Simulation summary

Within HISS, O_i point defect near the interface of a-HfO2 on a-InGa3Zn2O8 (in a-HfO2 0.1 Å from interface 2, nearest neighbours 1 Hf + 2 O when q = +2, 2 Hf + 1 In when q = -2) (remark: one site in one model; the same calculation in HSE06 missed its lab check) is found to have a (+2/+1) charge transition level above the VBM of amorphous InGa3Zn2O8 of 1.18 eV and a (+1/0) charge transition level above the VBM of amorphous InGa3Zn2O8 of 1.17 eV. Within HSE06, C on O's site near the interface of amorphous Al2O3 on amorphous InGa3Zn2O8 (1.0 Å into the amorphous InGa3Zn2O8 from interface 1) (remark: one site in one model; one charge is only metastable; the glass itself may hold the carrier; includes a wider rearrangement of the stack; an unsure charge correction; this method missed its lab check) is found to have a (+6/0) charge transition level above the VBM of amorphous InGa3Zn2O8 of 3.02 eV.